tetragonal Y2SeO6 [I-42m] (-3% biaxial strain parallel to (110)) was studied in r2SCAN, where its strain normal to the (110) plane equals 2.393 %.
Within r2SCAN, YScAu2Cd2 [P4/mmm] (-1.5% biaxial strain in the (110) plane) is found to have a strain normal to the (110) plane of 1.097 %.
Within r2SCAN, Rh3IrAl4 [P4/mmm] (+2% biaxial strain in the (110) plane) is found to have a strain normal to the (110) plane of -1.489 %.
tetragonal Pt5PbP [P4/mmm] (+2.4% biaxial strain parallel to (110)) was studied in r2SCAN, where its strain normal to the (110) plane equals -1.423 %.